Calculations on calcium ferrite-type NaO4ScTi with r²SCAN yield a net magnetic moment μ of 0.00 Bohr magnetons per atom. With r2SCAN+rVV10, we obtain for CsIr2P2 [I4/mmm, tetragonal] a net magnetic moment μ of 0.00 Bohr magnetons per atom. With VASP (PBEsol), we obtain for a 4H-SiC crystal grown in hydrogen (10^−1 bar, 1950 °C, anion share 0.4) with Al incorporated at 10^18.8 cm⁻³ (remark: hydrogen from H2 or its compound with the anion, whichever gives it the lower chemical potential; in holes, at the solubility limit) a common logarithm of the doping limit per cubic centimetre of 20.34. Calculations on 1H-AlCaSi with GGA-PBE yield a volume of 22.4 Å³ per atom. With GGA-PBE, we obtain for the Cl–Si(O)(O)–Si–OH dimer a strain plus steric repulsion energy of 0.90 eV per dimer and an ionisation energy I of 5.08 eV. Calculations on the In recoil in InP under −2% strain with VASP (LDA) yield a minimum recoil energy for displacement of 10.9 eV, a vacancy–interstitial pair formation energy of 4.54 eV, a return barrier Eb of 0.604 eV and a defect-pair relaxation volume of -14.1 Å3. With r²SCAN, we obtain for Gd3Ni2 [C2/m, monoclinic] a density of 8.49 g/cm³, an energy above the convex hull of competing phases of -3 meV atom⁻¹, an atomization energy per atom of 4.53 eV atom⁻¹ and an electronic DOS g(EF) of 0.84 per eV per atom. Experiment gives LaS (phase not stated) a work function of 4.15 eV (1700 K, thermionic emission). With r²SCAN, we obtain for the rock salt LaS (100) surface a work function of 2.08 eV. Calculations on B2LaRu2 [Fddd, orthorhombic] with r²SCAN yield a net magnetic moment μ of 0.00 Bohr magnetons per atom. Calculations on CuPbY [P63mc, hexagonal] with r²SCAN yield a net magnetic moment μ of 0.00 Bohr magnetons per atom. Calculations on the CsN3 (20-1) surface [C2/m, monoclinic] with r2SCAN+rVV10 (remark: may be polar) yield an E_surf of 0.74 J/m². Calculations on GaO2Tl [R32, rhombohedral] with HSE yield a calculated smallest direct gap of 3.50 eV.